Calculations on Au incorporated on the Ti sublattice (Au_Ti) in macedonite (PbTiO3) (1 in 8) with HSE06 yield a lattice parameter a of 3.816 Å, a unit-cell parameter c of 4.740 Å, a mean distance between the dopant and its 5 nearest neighbours of 2.052 Å and a per-atom volume change ΔV/V_0 of 1.732 %.

With r2SCAN, we obtain for BaAg2SiS3Se in #8 a lattice parameter a of 8.162 Å, a unit-cell parameter b of 9.602 Å and a unit-cell parameter c of 6.309 Å.